First-principles data

We ran GGA-PBEsol on Y2ZnMnO6 in C2/m (no spin) and found that its total energy relative to the ferromagnetically initialized calculation is 1546 meV per Mn atom.

When Rb2MgMnF6 in Fm-3m, cubic (AFM, alternating (001) planes) is calculated with r²SCAN-L (remark: doubtful: it includes the strain energy of another functional's geometry), the total energy relative to the ferromagnetically initialized calculation is -2.34 meV per Mn atom.

We ran HSE on BaMnCO3F2 in P63/m, hexagonal (non-spin-polarized) (remark: doubtful: it includes the strain energy of another functional's geometry) and found that its total energy relative to the ferromagnetically initialized calculation is 4982 meV per Mn atom.

We ran LAK on La2MnPt3As4 in P-4m2, tetragonal (non-spin-polarized) (remark: doubtful: it includes the strain energy of another functional's geometry) and found that its total energy relative to the ferromagnetically initialized calculation is 1975 meV per Mn atom.